trigonal Hf2Se10V2W [P-3m1, No. 164]
functional: DFT (LDA)
remark: doubtful
volume: 20.0 A^3/atom

LiO2Br [P42/ncm], +2.4% biaxial strain in the (001) plane
functional: rev-vdW-DF2
volume: 14.3 A^3/atom